When a (100) slab of O4 Ti1 W1 (space group Cmmm, No. 65) (thickness t = 13.3 Å) is calculated with DFT-r2SCAN, the DOS near E_F (about ±0.2 eV) is 0.474 states/eV per atom.
When a 2D slab of 2H-tungsten telluride (4 monolayers) is calculated with vdW-DF2 (remark: doubtful), the electron effective mass m* is 0.34 m0.
When the point defect Vac_{Te}[0] (site 3 of 4) in Al₂Te₃ (aluminium telluride) (space group R3, No. 146) (simulation box of 30 atoms) is calculated with r2SCAN+D3(BJ), the average outward movement of the atoms coordinating the defect site is -0.323 Å and the displacement d_max of the most displaced host atom is 0.328 Å.
When the point defect Mo_{W}[0] (next to 3 S and 3 Se) in Mo2 S5 Se3 W2 (space group P3m1, No. 156) (simulation box of 48 atoms) is calculated with r2SCAN+rVV10, the average outward movement of the atoms coordinating the defect site is 0.001 Å and the displacement d_max of the most displaced host atom is 0.008 Å.
When ordered In₀.₅Al₁.₅O₃ (space group R3, No. 146) is calculated with HSE06@PBE, the calculated width of the largest electronic gap close to E_F is 5.474 eV and the calculated E_gap (HOMO-LUMO) is 5.474 eV.
We ran DFT-PBEsol on a (110) slab of zincblende indium(III) nitride (thickness t = 14.1 Å) and found that its valence band maximum below the vacuum level is 5.22 eV.
We ran DFT-HSE06 on GaBP2 (space group P3m1) and found that its calculated lowest direct band-gap energy E_dir is 1.840 eV.
When Cd4S3Se (space group Amm2) is calculated with MACE-MPA-0 (machine-learned potential), the formation enthalpy is -0.64 eV atom⁻¹.
We ran DFT-PBE on a (101̄0) slab of trigonal platinum dibismuthide (space group P31m, No. 157) (thickness t = 11.6 Å) and found that its average nearest-neighbor distance ⟨d_NN⟩ is 2.761 Å, its z_max − z_min of the slab's atomic positions is 10.86 Å and its minimum distance between any two atoms is 2.735 Å.
We ran PBE+D3(BJ) on Li2 Zn1 (space group Cm, No. 8) and found that its DOS near E_F (about ±0.4 eV) is 0.375 states/eV per atom.
We ran DFT-r2SCAN on a neutral Ru vacancy in MoRu (space group P-6m2) (under +1.2% of biaxial strain in the (0001) plane, 36-atom cell) and found that its DOS near E_F (about ±0.4 eV) is 0.921 states/eV per atom.
We ran DFT-r2SCAN on W substituting for Ta in Ba2LaTaO6 (space group R-3) (1 in 4) (remark: doubtful) and found that its total spin moment m_s of the cell is 0.500 μB and its maximum site-projected spin moment is 0.170 μB.